Computed values

## Hf0.5Zr0.5O2 in the polar orthorhombic Pca2_1 phase, biaxially strained (-2%) (111) film, single Hf16Zr16O64 SQS, coherent polarization reversal, O-crossing path through Pbcm (cation planes traversed)
r2SCAN+rVV10 results
mean travel of the anions relative to the cations: 0.656 Å
effective charge of an anion over its travel: -2.03 e

## gas-phase reaction In(dmap)3 + H2O → In(OH)(dmap)2 + Hdmap, dmap: 1-dimethylamino-2-propoxo
ωB97M(2)//PBE0-D3(BJ) results
remark: not checked against measurements; the saddle lies below the separated products; the reactants first form a complex; the barrier from the reactants' complex may be much higher
activation enthalpy at 298 K (one step, from separated reactants): -13.8 kJ/mol

## substitutional Cl on the O site in amorphous In-Ga-O (In:Ga = 3:1), charge +1, as a chloride ion, with Cl bonded to Ga at 2.29 Å, In at 2.67 Å, In at 2.75 Å
DFT-r2SCAN results
remark: a learned potential made the glass
highest harmonic wavenumber of the defect's atoms, with the host held: 278 cm-1
Bader charge of that Cl: -0.62 e

## an isolated pair of neutral As and Pd atoms, lowest electronic state found, classical scattering by the repulsive part of the potential, by centre-of-mass energy
scalar-relativistic r2SCAN results
remark: not checked against measurements
momentum-transfer cross section (at 100 eV): 4.38 Å²
momentum-transfer cross section (at 300 eV): 2.87 Å²
momentum-transfer cross section (at 1000 eV): 1.57 Å²
momentum-transfer cross section (at 3000 eV): 0.832 Å²

## gaseous RhCl2, name: rhodium dichloride
binary-encounter-Bethe (BEB) theory on Hartree-Fock orbitals with an ωB97M-V threshold results
remark: not checked against measurements; Hartree-Fock's electronic state may differ from DFT's
total electron-impact ionization cross section at 12 eV: 0.198 Å²
total electron-impact ionization cross section at 15 eV: 1.51 Å²
total electron-impact ionization cross section at 20 eV: 4.02 Å²
total electron-impact ionization cross section at 30 eV: 7.38 Å²
total electron-impact ionization cross section at 50 eV: 10.1 Å²
total electron-impact ionization cross section at 70 eV: 10.6 Å²

## B + Cs system (two neutral atoms in free space), collision: head-on, energy: CM frame, electronic state: lowest found
scalar-relativistic r2SCAN results
remark: not checked against measurements
distance of closest approach (at 1 eV): 1.912 Å
distance of closest approach (at 3 eV): 1.738 Å
distance of closest approach (at 10 eV): 1.468 Å
distance of closest approach (at 30 eV): 1.201 Å
distance of closest approach (at 100 eV): 0.897 Å
distance of closest approach (at 300 eV): 0.638 Å

## NH2OH + Zr(OH)3(OZr(OH)3) → Zr(OH)3(ONH2) + Zr(OH)4 (in water), pure water as a continuum only, non-dissociated solutes at 1 mol/L
DLPNO-CCSD(T)/CBS//B3LYP-D4 plus ωB97M-V/SMD solvation results
remark: checked against only a few measurements
Gibbs energy of reaction at 25 °C: -8.0 kJ/mol

## amorphous Si3N4 surface with 4.3 NH2 nm⁻² and 4.3 NH nm⁻², reaction N-H* + HfCp(NMe2)3 → N-Hf(C5H5)(NMe2)2* + HNMe2 (HfCp(NMe2)3 = (cyclopentadienyl)tris(dimethylamido)hafnium) at a full inhibitor layer of methanesulfonic acid (bound by MeSO3H + NH2* → CH3SO3* + NH3; 3.4 per nm²), simulation cell cross-section 1.16 nm²
HSE06-D3(BJ)//r2SCAN+rVV10 results
remark: not checked against measurements; a spectator ligand has slipped on or left its metal; from a constrained structure, not a true saddle; its edge-sharing tetrahedra may be unusually reactive; one patch of a glass that a learned potential made; the slab has a lower form
transition-state energy (relative to the separated reactants): 1.78 eV
activation barrier (from the adsorbed state): 2.65 eV
shift of the transition-state energy by the inhibitor (inhibited less uninhibited surface, each at its best site): 2.37 eV

## gaseous Ir(hfac)⁻, doublet, anion of: (hexafluoroacetylacetonato)iridium
ωB97X-D3(BJ) results
zero-point energy: 1.773 eV

## germanium-I, P(i) defect, +1 charge state, 1 × 10²⁰ defects per cm³, excluding phonon scattering by free carriers
HSE06 (partly with r2SCAN force constants) + T-matrix and Boltzmann transport results
remark: the same calculation in r2SCAN missed its lab check on dopants that give free carriers; from a small supercell, whose images affect the defect strongly
lattice thermal conductivity at 300 K (with only the defect's force-constant change, as if it had no mass): 23.4 W/(m K)

## Cl on O's site in amorphous Ga-Zn oxide (Ga:Zn = 1:5), at an O site originally bonded to Ga at 1.80 Å, Ga at 1.82 Å, Zn at 1.96 Å, Fermi level at the conduction band minimum, against ½Cl2 and ½O2
DFT-HSE06 results
remark: a learned potential made the glass; not checked against measurements; one site in one model; the ion has left its site, so it's more like an interstitial near a neutral vacancy; includes a lasting rearrangement of the glass
formation energy (charge -1): 2.70 eV

## p(2×2)-reconstructed clean Si(100) with buckled dimers, one impact of a neutral 25 eV Cl atom, θi = 0° from the normal, aim point 0.1 Å off the topmost Si, impact parameter b = 0.10 Å (top Si) and 1.82 Å (Si, 1.4 Å deep), T_slab = 0 K
r2SCAN molecular dynamics results
remark: not checked against measurements; one trajectory, not a mean
relaxed depth of the Cl that stays (below the host's highest atom, negative above it): 0.100 Å
number of the slab's bonds left broken (between the atoms that remain, after relaxing): 13
number of new bonds in the slab (between the atoms that remain, after relaxing): 17

## SiI4 adsorbed on Ru(0001), with a quarter layer of O in hcp hollows (2×2), coverage 0.99 per nm², intact
rev-vdW-DF2 results
remark: at best metastable, as a reacted form is lower in r2SCAN+rVV10
shortest bond from adsorbate I to surface Ru: 2.75 Å

## clean molybdenum (110) surface, MoO2Cl2 adsorbed on a full inhibitor layer of pivalic acid (bound by tBuCOOH → C5H9O* + O* + ½ H2; 2.6 per nm²), less one molecule per cell,, simulation cell cross-section 1.54 nm²
transition-state theory on r2SCAN+rVV10 results
remark: not checked against measurements; with estimated vibrations
Arrhenius activation energy of molecular desorption (400 °C): 4.12 eV
log10 of the prefactor of molecular desorption in s⁻¹ (400 °C): 18.2
log10 of the rate constant of molecular desorption in s⁻¹ (250 °C): -21.5
log10 of the rate constant of molecular desorption in s⁻¹ (400 °C): -12.6
log10 of the rate constant of molecular desorption in s⁻¹ (550 °C): -7.1

## initially clean Al(110) after adsorption of 2.2 O atoms per nm², reaction 1/2 O2(g) → O(surface), 0.90 nm^2 surface supercell
RPBE//r2SCAN+rVV10 results
remark: r2SCAN+rVV10 missed its lab check
mean reaction energy (from zero up to this coverage): -3.67 eV
mean reaction energy (from 1.1 per nm² up to this coverage): -3.76 eV

## Si22C22O33H66 model of organosilicate glass (SiCOH) with a methyl-to-silicon ratio of 1, one NH3 molecule, at rest in the deepest energy well of a single cell, centered 2.28 Å from the closest atom of the undisturbed matrix, with a closest H–H contact of 2.31 Å
r2SCAN+rVV10 results
remark: the glass is a bond-switching model
Bader charge of the molecule: 0.00 e
longest bond length in the molecule: 1.020 Å
largest displacement of an atom of the glass: 0.38 Å
strain energy of the glass: 0.03 eV